Task: estimate the DFT (r2SCAN) result for ordered MoS₀.₅SeTe₀.₅ [#156] (remark: doubtful: it includes the strain energy of another functional's geometry).
Answer: E_f -0.7 eV atom⁻¹

Task: estimate the DFT (r2SCAN) result for Ge2Ga2Te5 [P-3m1] (remark: doubtful: it includes the strain energy of another functional's geometry).
Answer: E_f -0.1 eV atom⁻¹

Q: What does PBE+D3 give for GaAl₆SbAs₆ [#44] (remark: doubtful: it includes the strain energy of another functional's geometry)?
A: The E_f is -0.4 eV atom⁻¹.

Q: What does DFT (PBEsol) give for RuCu [#12]?
A: The E_f is 0.2 eV atom⁻¹.

Task: estimate the PBE+D3(BJ) result for Rb2AgSbI6 [P4/mmm] (remark: doubtful: it includes the strain energy of another functional's geometry).
Answer: E_f -1.0 eV atom⁻¹

Task: estimate the DFT (PBEsol) result for MgZn₂O₃ [#5].
Answer: E_f -1.9 eV atom⁻¹

Q: What does DFT (PBE) give for MgAg₂SnSe₄ [#12]?
A: The E_f is -0.4 eV atom⁻¹.

Q: What does DFT (PBEsol) give for Li2GeWS6 [R3]?
A: The E_f is -0.6 eV atom⁻¹.

Task: estimate the PBE+U result for GdWBC [Pnma].
Answer: E_f -0.2 eV atom⁻¹

Q: What does DFT (LDA) give for Sc₆NiTe₂ [#189]?
A: The E_f is -0.8 eV atom⁻¹.

Q: What does MACE-MPA-0 (machine-learned potential) give for cubic Na₃SbSe₄?
A: The E_f is -0.7 eV atom⁻¹.

Task: estimate the DFT (PBE) result for VMn2P12 [C2/c].
Answer: E_f -0.4 eV atom⁻¹

Q: What does SevenNet-l3i5+D3(BJ) (machine-learned potential) give for PbCd4S4Se [I-4m2]?
A: The E_f is -0.6 eV atom⁻¹.

Task: estimate the DFT (r2SCAN) result for ordered Ge₀.₂₅Si₀.₇₅O₂ [#5] (remark: doubtful: it includes the strain energy of another functional's geometry).
Answer: E_f -2.7 eV atom⁻¹

Q: What does revTPSS give for CdMn₂O₄ [#70] (remark: doubtful: it includes the strain energy of another functional's geometry)?
A: The E_f is -1.5 eV atom⁻¹.

Q: What does PET-OMat-S (machine-learned potential) give for ordered Sc₀.₅In₀.₅N [#164]?
A: The E_f is -0.8 eV atom⁻¹.